compound; symmetry; functional; remark; isotropic aggregate V_P [km/s]; polycrystalline shear wave velocity [km/s]; Debye characteristic temperature from elastic data [K]
BaLaTeS; C2/m; DFT (PBEsol); -; 3.964; 2.221; 232.8
AgNi4Sn; F-43m; MACE-MPA-0 (machine-learned potential); -; 4.486; 2.125; 299.2
SrCaAgBi; #216; DFT (r2SCAN); -; 3.283; 1.877; 199.6
Cs2SiH6; #225; MACE-MPA-0 (machine-learned potential); -; 3.165; 1.486; 191.0
Zr6Ag3AlIn2; #65; DFT (PBEsol); -; 4.700; 2.432; 300.1
Mg2CoZnCu2; #12; HISS; -; 5.143; 2.664; 366.1
ordered Cd0.25Zn0.75Se0.25Te0.5S0.25; #6; DFT (PBEsol); -; 3.954; 2.043; 231.0
Pd3Pt3Cu2; #71; hybrid DFT (HSE06); -; 4.369; 2.099; 289.9
NaMgLaAg; F-43m; PET-MAD-S 1.6 (machine-learned potential); -; 3.259; 1.575; 176.8
NaLi2O9; #44; DFT (PBEsol); -; 5.116; 2.778; 421.2
Ag8CuNi; Cmmm; DFT (r2SCAN); -; 3.972; 1.860; 247.5
ordered RuRh2In2.5Ga0.5; #107; DFT (PBEsol); -; 5.072; 2.617; 348.2
ordered HfSi0.75Ge0.25; #6; DFT (PBEsol); -; 5.150; 2.998; 385.5
Zr5Cr; #65; DFT (PBEsol); doubtful: it relaxed to a cell whose proportions differ from the given one's by over 8%; 4.673; 2.239; 274.4
Ti2TaAl3; #10; DFT (PBEsol); -; 6.165; 3.481; 457.9
BAl3P3Sb; #38; SOGGA; -; 6.909; 3.892; 476.9
AlIn3Ga2As2P4; #5; PET-OMAD-S (machine-learned potential); -; 4.901; 2.656; 307.9
BaMn2P2O; P4/mmm; DFT (PBEsol); -; 4.917; 2.927; 382.6
Y4Pd3PtBi4; P-43m; DFT (PBEsol); -; 3.907; 2.105; 241.5
ordered SrMgAg2Al1.5In0.5; #8; DFT (PBEsol); -; 4.220; 2.345; 275.6
Hg2SiSe3S; #1; DFT (PBEsol); -; 2.990; 1.663; 189.2
ordered Al0.75Ga0.25P0.5As0.25Sb0.25; #25; GFN1-xTB (tight binding); -; 5.409; 2.837; 334.0
Cs4Ba3SrBi4; I-42m; DFT (PBEsol); -; 1.962; 1.032; 92.23
MgScCuSn; #216; hybrid DFT (HSE06); -; 4.539; 2.379; 294.9